Calculated properties

Formula & Symmetry & Case & Functional & Lattice thermal conductivity in its best direction at 900 K by the Boltzmann equation in r2SCAN [W/(m K)] & Mean lattice thermal conductivity with one isotope of each element at 900 K by the Boltzmann equation in r2SCAN [W/(m K)] & Share of the heat-carrying phonons' scattering that is by four-phonon collisions at 900 K by the Boltzmann equation in r2SCAN [%] & Free path beyond which half of the heat is carried at 900 K by the Boltzmann equation in r2SCAN [nm] & Lattice thermal conductivity along a at 900 K by the Boltzmann equation in r2SCAN [W/(m K)] & Lattice thermal conductivity along b at 900 K by the Boltzmann equation in r2SCAN [W/(m K)] \\
\hline
Be2B2O5 & Cmc21 & temperature: 900 & DFT (r2SCAN) & 20.42 & 15.09 & 8.0 & 23.0 & 11.06 & 13.61 \\